DFT results

## ZnSiN2 (zinc silicon nitride) in P3m1
PBE+D3(BJ) results
elastic Debye temperature: 669.2 K

## Ta2GeC in P3m1
DFT (LDA) results
remark: without LO-TO splitting
highest zone-center phonon: 677 cm-1

## MgZn5O6 in P3m1, +0.8% (10-10) biaxial strain
vdW-DF results
remark: doubtful: the differences between the cells may be largely numerical noise or rounding
hole mass (harmonic mean over directions): 0.728 m_e

## Cs2MnFeS4 in Imm2, -3% (001) biaxial strain
optB88-vdW results
remark: not the ground state
largest spin moment on one atom: 2.206 μB

## BaMnF4 (barium manganese fluoride) in Cmc2_1, moments aligned ferromagnetically
DFT-r2SCAN results
formation energy: -3.6 eV/atom

## rutile tin dioxide in P4_2/mnm
DFT-PBE results
lowest optical phonon at the zone centre (negative if imaginary): 108.2 cm⁻¹

## Pb2SiSe4 in P21/c, +2% uniaxial strain along [001]
GFN1-xTB (tight binding) results
energy relative to the unstrained cell: 1.035 meV/atom
uniaxial stress, positive in tension: 0.657 GPa

## chalcopyrite cadmium silicon arsenide
PET-OMat-S (machine-learned potential) results
remark: without LO-TO splitting
highest zone-center phonon: 369 cm-1

## GaNbO4 (gallium niobate) in Cmmm
DFT-HSE06 results
calculated band gap: 3.1 eV

## KYS2 in R-3m, fixed KBiS2 cell
DFT-PBE results
calculated smallest direct gap: 3.066 eV

## Zr2MoN3 in P-3m1, -1% (0001) biaxial strain
DFT-PBEsol results
volume: 11 Å³/atom

## ZrNb2Mo3Co7 in R3m
DFT-PBEsol results
formation energy: -0.2 eV/atom

## Al2B3N5 in R3m, -1.5% uniaxial strain along [0001]
DFT-PBE results
hole mass (harmonic mean over directions): 1.092 m_e

## Hf2N2S in P63/mmc, -4.5% biaxial strain in the (0001) plane, other dimensions held
HSE06@PBE results
calculated band gap: 1.9 eV

## W5Ir in Cmmm, 7.5 GPa
RPBE results
density of states within about 0.2 eV of the Fermi level: 0.863 states/eV per atom

## 1T-TiSSe in P3m1
optB88-vdW results
bulk modulus: 39 GPa